According to LDA, Ru₃V₂Y (P4/mmm, No. 123) (at a pressure of 6 GPa) has a DOS near EF (about ±0.2 eV) of 0.868 states/eV per atom. At the r²SCAN level, MoTa₂Ti (F4̄3m, No. 216) shows a DOS near EF (about ±0.2 eV) of 1.438 states/eV per atom, a mean carrier speed at the Fermi energy of 4.701 10⁵ m/s, a modulus of rigidity (Hill average) of 47.40 GPa, a Hill Young's modulus EH of 131.4 GPa, an energy relative to the Immm phase of 74.99 meV atom⁻¹ and a Voigt-Reuss-Hill Poisson ratio ν_VRH of 0.386. At the PBEsol level, GaIrLaSi (Cmcm, No. 63) shows a DOS near EF (about ±0.2 eV) of 0.668 states/eV per atom, a modulus of rigidity (Hill average) of 34.29 GPa, a Hill Young's modulus EH of 93.51 GPa, a Voigt-Reuss-Hill Poisson ratio ν_VRH of 0.364, an isotropic aggregate VP of 4.219 km s⁻¹ and a transverse sound velocity vt of the polycrystalline aggregate of 1.952 km s⁻¹. According to MGGAC, In₃AgAu₃Sb₂ (I4̄m2, No. 119) (under biaxial strain of -1% in the (110) plane) has a DOS near EF (about ±0.2 eV) of 0.267 states/eV per atom. At the EV93 level, RhTi (P4/mmm, No. 123) shows a DOS near EF (about ±0.2 eV) of 1.272 states/eV per atom and a mean carrier speed at the Fermi energy of 3.559 10⁵ m/s. At the HSE06 level, Pd₇Hf (Fm3̄m, No. 225) (at a pressure of 6 GPa) shows a DOS near EF (about ±0.2 eV) of 0.342 states/eV per atom. At the MS1 level, SnGe₅Pb₂ (Pmm2, No. 25) (ε_[001] = -1.5%, uniaxial) shows a DOS near EF (about ±0.2 eV) of 0.128 states/eV per atom. According to PBEsol, AlIr₃ (I4/mcm, No. 140) ((001)-plane biaxial strain: +2%, cell clamped out of plane) has a DOS near EF (about ±0.2 eV) of 0.847 states/eV per atom, a strain energy of 22.18 meV atom⁻¹ and a mean in-plane normal stress in the tension-positive convention of 12.10 GPa. At the PBEsol level, Sn₄RhIr (P4/mmm, No. 123) shows a DOS near EF (about ±0.2 eV) of 0.400 states/eV per atom. At the r²SCAN level, InTlIr₄U₄ (P4/m, No. 83) ((001)-plane biaxial strain: +2.25%, cell clamped out of plane) shows a DOS near EF (about ±0.2 eV) of 1.203 states/eV per atom, a spin polarisation near the Fermi level of 44.78 % and a largest single-site spin moment (m_max) of 1.916 μ_B. According to HSE06, InSbSe₄ (C2/m, No. 12) (in the unit cell of RhSbSe₄) has a DOS near EF (about ±0.2 eV) of 0.362 states/eV per atom. At the HLE17 level, Cd₂Hg₂S₃Te (P4mm, No. 99) shows a DOS near EF (about ±0.2 eV) of 0.139 states/eV per atom. At the TM level, Zr₃S₃Se₂Te (P3m1, No. 156) (under biaxial strain of -1.6% in the (0001) plane) shows a DOS near EF (about ±0.2 eV) of 0.205 states/eV per atom. At the r²SCAN level, Nb₄TiTaGe₄ (P4/m, No. 83) ((110)-plane biaxial strain: +2.25%, cell clamped out of plane) shows a DOS near EF (about ±0.2 eV) of 0.523 states/eV per atom, a strain energy of 20.57 meV atom⁻¹ and a mean in-plane normal stress in the tension-positive convention of 8.592 GPa. At the r²SCAN level, L12 Pt₃Fe (at a pressure of 10 GPa) (remark: not the ground state) shows a DOS near EF (about ±0.2 eV) of 0.750 states/eV per atom, a mean carrier speed at the Fermi energy of 4.290 10⁵ m/s, a spin polarisation near the Fermi level of -26.85 % and a largest single-site spin moment (m_max) of 3.466 μ_B. Measurements on Pt3Fe (Cu3Au type, Pm-3m) at ambient pressure find an ordered moment of 3.3 μB (for Fe, 0 K, saturation moment). According to r²SCAN, Pd2Si (P63/mmc) (at 5 GPa) has a DOS near EF (about ±0.2 eV) of 0.405 states/eV per atom. At the HSE06 level, GaMnNb (I4mm, No. 107) shows a DOS near EF (about ±0.2 eV) of 0.463 states/eV per atom, a spin polarisation near the Fermi level of -9.27 % and a largest single-site spin moment (m_max) of 3.203 μ_B. According to optB86b-vdW, Pt2CoAl2 (I4/mmm) has a DOS near EF (about ±0.2 eV) of 0.895 states/eV per atom, a spin polarisation near the Fermi level of -70.10 % and a largest single-site spin moment (m_max) of 1.590 μ_B. At the PBEsol level, Ru₂Ge (P6₃/mmc, No. 194) (in the unit cell of Co₂Ge) shows a DOS near EF (about ±0.2 eV) of 1.049 states/eV per atom. At the r²SCAN level, Ag₃Nb (Fm3̄m, No. 225) shows a DOS near EF (about ±0.2 eV) of 0.423 states/eV per atom and a mean carrier speed at the Fermi energy of 4.146 10⁵ m/s. At the r²SCAN level, Pb2BiTaO6 (P4/mmm) (at 4 GPa) shows a DOS near EF (about ±0.2 eV) of 0.180 states/eV per atom. At the optB88-vdW level, SnGaMn₄ (Cmmm, No. 65) shows a DOS near EF (about ±0.2 eV) of 1.022 states/eV per atom. According to PBEsol, Co2GaGe (Fm-3m) (+1.5% uniaxial strain along [111]) has a DOS near EF (about ±0.2 eV) of 0.414 states/eV per atom, a mean carrier speed at the Fermi energy of 4.556 10⁵ m/s, a spin polarisation near the Fermi level of 26.68 %, a largest single-site spin moment (m_max) of 0.616 μ_B, a magnetocrystalline anisotropy energy (positive for an easy axis) of -0.004 meV atom⁻¹ and a MCA energy density (+ easy axis, − easy plane) of -0.060 MJ/m³. At the r²SCAN level, D019 MoCo3 (P63/mmc) (-3% uniaxial strain along [1-100]) shows a DOS near EF (about ±0.2 eV) of 0.668 states/eV per atom, a spin polarisation near the Fermi level of 21.29 % and a largest single-site spin moment (m_max) of 0.809 μ_B. According to WC, MoLuN₂ (R3̄m, No. 166) (in the unit cell of ScMoN₂) has a DOS near EF (about ±0.2 eV) of 0.344 states/eV per atom and a mean carrier speed at the Fermi energy of 5.169 10⁵ m/s. At the SCAN level, Au₃Pt₂ (R3̄m, No. 166) shows a DOS near EF (about ±0.2 eV) of 0.444 states/eV per atom. According to HSE06, In₄STe₅ (C2/m, No. 12) (remark: doubtful: this method may have relaxed the cell to another structure than the given one) has a DOS near EF (about ±0.2 eV) of 0.083 states/eV per atom. According to GFN1-xTB (tight binding), AlB3As4 (R3m) (+2% uniaxial strain along [1-100]) has a DOS near EF (about ±0.2 eV) of 0.036 states/eV per atom, a strain energy of 3.508 meV atom⁻¹ and a σ_uniaxial (tensile > 0) of 3.812 GPa. At the r²SCAN level, SnV₆Sb (Pm3̄, No. 200) (remark: doubtful: the cells may be in different spin or electronic states, so their differences needn't come from the stated change) shows a DOS near EF (about ±0.2 eV) of 0.983 states/eV per atom, a modulus of rigidity (Hill average) of 62.43 GPa, a Hill Young's modulus EH of 168.0 GPa, an elastic stiffness constant C11 of 326.2 GPa, an elastic stiffness constant C12 of 108.7 GPa and an elastic stiffness constant C44 of 42.30 GPa. According to r²SCAN, Cd₄Ir₅Hf (P4/mmm, No. 123) has a DOS near EF (about ±0.2 eV) of 0.490 states/eV per atom. At the PBEsol level, CrMnPt6 (P4/mmm) (-1% biaxial strain in the (110) plane) shows a DOS near EF (about ±0.2 eV) of 1.105 states/eV per atom, a spin polarisation near the Fermi level of 50.54 %, a largest single-site spin moment (m_max) of 3.693 μ_B and a mean in-plane normal stress in the tension-positive convention of -4.301 GPa. At the HSE06 level, ZnAu₂Ba₂ (C2/m, No. 12) ((001)-plane biaxial strain: +1.6%, cell clamped out of plane) shows a DOS near EF (about ±0.2 eV) of 0.582 states/eV per atom.